Q: What does DFT-r2SCAN give for interstitial Na in HfO2 (P42/nmc) (remark: this charge state isn't settled)?
A: The distance between Na and its nearest neighbor O in the -1 charge state is 2.13 Å.